Simulation summary

compound; symmetry; theory; result
Co₃GeTe₂; P6₃/mmc, #194; r2SCAN+rVV10; "N(E) within ~0.4 eV of EF 0.942 states/eV per atom; spin polarization P close to the Fermi level -45.09 %; max. atomic spin moment ms 0.797 μB"
O₇Y₅; C2/m, #12; LDA; N(E) within ~0.4 eV of EF 0.131 states/eV per atom